## orthorhombic (Pca2_1) HfO2(001) ferroelectric capacitor with Rh(111) electrodes at zero bias, 8 cation planes thick, fcc Rh strained to fit the film, abrupt single-domain model, polarization counted from cubic fluorite
PBEsol on r2SCAN+rVV10 geometries results
remark: not checked against measurements; the electrode is strained by up to 5.8%
internal electric field along the film normal (positive along the polarization): 2.1 MV/cm

## Si(100)-(2×1), with one H on each dimer atom, reaction Si-H* + SiHCl3 → Si-Cl* + SiH2Cl2 (ligand's swap with surface hydrogen), 1.18 nm² cell
transition-state theory on r2SCAN+rVV10 results
remark: not checked against measurements
log10 of the first-order rate constant in s⁻¹ for barrier crossing from the adsorbed state at 300 °C: -1.3
log10 of the first-order rate constant in s⁻¹ for barrier crossing from the adsorbed state at 400 °C: 0.8